| formula | space group | system | theory | remark | Marcus barrier height for electron trapping at the defect with charge +1 [eV] |
|---|---|---|---|---|---|
| rutile TiO2 | P4_2/mnm | Pd_Ti, total spin moment of 1 μB in the +1 charge state and 0 μB in the 0 charge state | HISS | the same atoms are lower as another defect; depends on the cell's size; from an extrapolated curve; such barriers missed their lab check, and real ones can be far lower | 0.94 |